Computed values

GGA-PBEsol predicts that orthorhombic Co3Cu3Sn2 (Pmm2, #25) has a longest center-to-vertex distance in the Cu coordination polyhedron of 2.878 Å.

GGA-PBEsol predicts that orthorhombic Ag2CuSn (Pmn21, #31) (-1.2% (001) biaxial strain) has a longest center-to-vertex distance in the Cu coordination polyhedron of 2.975 Å and a strain along the (001) plane normal of 1.595 %.

r²SCAN predicts that lautite (CuAsS) (-1% (001) biaxial strain) has a longest center-to-vertex distance in the Cu coordination polyhedron of 2.368 Å and a strain along the (001) plane normal of 1.189 %.

GGA-PBE gives Mn3NiCu2Al6 (P2/m) (at 6 GPa) a longest center-to-vertex distance in the Cu coordination polyhedron of 2.794 Å and a (V − V0)/V0 of -4.177 %.

GGA-PBE gives orthorhombic Ni2CuSn (Amm2, #38) (under an applied pressure of 1.5 GPa) a longest center-to-vertex distance in the Cu coordination polyhedron of 2.861 Å and a (V − V0)/V0 of -0.997 %.

r²SCAN predicts that monoclinic W3MoIr2Cu2 (Pm, #6) (+1.5% (010) biaxial strain) has a longest center-to-vertex distance in the Cu coordination polyhedron of 2.881 Å and a strain along the (010) plane normal of -1.026 %.

GGA-PBE predicts that monoclinic PdAu4Cu3Sn4 (C2/m, #12) (uniaxial strain ∥ [010]: +0.8%) has a longest center-to-vertex distance in the Cu coordination polyhedron of 2.979 Å and a mean strain normal to the load axis of -0.320 %.

GGA-PBE predicts that monoclinic AuCu5Sn6 (C2/m, #12) (-1.5% (010) biaxial strain) has a longest center-to-vertex distance in the Cu coordination polyhedron of 2.811 Å and a strain along the (010) plane normal of 1.526 %.

GGA-PBE gives CuGaAsBr (I212121) (-1.5% uniaxial strain along [100]) (remark: doubtful) a longest center-to-vertex distance in the Cu coordination polyhedron of 2.640 Å.

r²SCAN predicts that monoclinic PtCu3 (C2/m, #12) (-0.75% (100) biaxial strain) has a longest center-to-vertex distance in the Cu coordination polyhedron of 2.712 Å and a strain along the (100) plane normal of 0.630 %.

r²SCAN predicts that monoclinic InCu7O4 (C2/m, #12) (-3% (001) biaxial strain) has a longest center-to-vertex distance in the Cu coordination polyhedron of 1.847 Å.

GGA-PBEsol gives orthorhombic Hf2NiCu (Amm2, #38) a longest center-to-vertex distance in the Cu coordination polyhedron of 2.735 Å.